Relaxed structures from a DFT study of the gas-phase protolysis Nb(OH)3F2 + H2O → Nb(OH)4F + HF

They can include metastable forms and fragments. Learned potentials proposed many of the starting structures.

A free molecule (1 F, 4 H, 1 Nb and 4 O atoms, singlet), relaxed in ωB97X-D3(BJ):
10
pbc="F F F"
Nb -0.057 -0.053 -0.024
F 1.296 1.199 0.583
O 1.034 -1.39 0.769
H 1.854 -1.119 1.2
O 0.361 0.575 -1.766
H 1.04 1.255 -1.859
O -1.35 -1.246 -0.609
H -2.017 -1.859 -0.918
O -1.253 0.941 1.065
H -0.908 1.696 1.558

The reactants' complex (2 F, 5 H, 1 Nb and 4 O atoms, singlet), relaxed in ωB97X-D3(BJ):
12
pbc="F F F"
Nb -0.056 0.356 -0.342
F 1.28 -0.594 -1.34
F 1.414 0.986 0.737
O -0.24 1.702 -1.629
H 0.234 1.78 -2.464
O -1.13 1.051 1.071
H -0.789 1.539 1.828
O -1.419 -0.872 -0.787
H -2.036 -1.335 -0.213
O 0.536 -1.439 1.096
H 0.897 -2.114 0.501
H 1.309 -1.059 1.544
